Simulation summary

| Formula | Symmetry | System | Functional | Remark | Result |
|---|---|---|---|---|---|
| XeF2 adsorbed on bare NiSi(010), in the setting Pnma, whose b is the shortest axis | - | coverage 0.89 per nm², reacted: split into Xe (on Ni) and 2 × F (on Si), 2 Xe-F bonds opened | r²SCAN+rVV10 | the thin slab distorts; the surface is metastable, as it has a lower form | summed Bader charge over the original adsorbate atoms -1.72 e; work function change upon adsorption -0.06 eV |
| zirconium | P6_3/mmc, no. 194 | slip by 1/3[-12-10] on (10-10), under 2% tensile biaxial strain in the plane | LDA on r²SCAN geometries | not checked against measurements | unstable SFE with both in-plane and out-of-plane relaxation 285 mJ/m² |
| cubic boron arsenide | F-43m, no. 216 | interstitial Li atom (Li_i), charge +1, no free-carrier scattering, 1e20 defects/cm³ | HSE06 (partly with r²SCAN force constants) + T-matrix and Boltzmann transport | the same calculation in r2SCAN missed its lab check on dopants that give free carriers | average phonon-defect scattering rate at 1.5 THz 0.028 ns⁻¹; average phonon-defect scattering rate at 2 THz 0.096 ns⁻¹; average phonon-defect scattering rate at 3 THz 0.65 ns⁻¹; average phonon-defect scattering rate at 4 THz 4.2 ns⁻¹; average phonon-defect scattering rate at 6 THz 32 ns⁻¹; average phonon-defect scattering rate at 8 THz 32 ns⁻¹ |
| 4H-SiC (P63mc) with Sb on 1.56% of the Si sites (7.6×10²⁰ cm⁻³) | - | periodic array of neutral dopants, site beside 4 C (hexagonal), at the undoped r2SCAN lattice, site symmetry 3m, no spin-orbit coupling | r2SCAN | not checked against measurements; another form is close in energy, and other methods may prefer it | height of the Fermi level above the conduction band bottom 0.283 eV |